monoclinic ScMgKTe3 in P21/m, No. 11 / r²SCAN+rVV10 / formation energy from the elements: -1.29 eV/atom
orthorhombic ordered Ta0.5Nb0.5W7 in Cmmm, No. 65 / DFT (r2SCAN) / colour parameter L*: 79 / a* value: 1 / b* value: 3 / C* value in CIELAB color space: 3
Sr2CaNbO6 in C2/m / DFT (r2SCAN) / T_C: 102 K / molecular-field ordering temperature: 159 K / paramagnetic Curie–Weiss temperature: 156 K / magnon bandwidth W: 860 meV
triclinic V6MgO5F19 in P1, No. 1 / r²SCAN+U+rVV10 / V 3d electron count per atom (filled states): 2.7 / DOS-weighted average of E − E_VBM over occupied V 3d states: -4.62 eV / O 2p electron count per atom (filled states): 4.6 / DOS-weighted average of E − E_VBM over occupied O 2p states: -3.53 eV / F 2p electron count per atom (filled states): 5.5 / DOS-weighted average of E − E_VBM over occupied F 2p states: -4.26 eV
C12H8Br2N2O2Os in Pc / r²SCAN+rVV10 / formation energy from the elements: -0.21 eV/atom
hexagonal BeRuTa in P-62m, No. 189 / DFT (r2SCAN) / theoretical fundamental gap including spin–orbit effects: 0.00 eV
RhTiRuSe4 in Cm / DFT (r2SCAN) / incompressibility: 102 GPa
TiRhPdIn in I-4m2 / DFT (r2SCAN) / average imaginary part of the interband relative permittivity (800–2500 nm): 32